{"compound": "L12 MgAg3", "space_group": "Pm-3m", "system": "+1.5% biaxial strain in the (001) plane, other dimensions held", "method": "optB88-vdW", "remark": "without LO-TO splitting", "top zone-centre optical mode [cm-1]": 216}
{"compound": "tetragonal Pb2TiSnO6", "space_group": "I4mm, #107", "method": "DFT-r2SCAN", "calculated smallest direct gap [eV]": 3.094}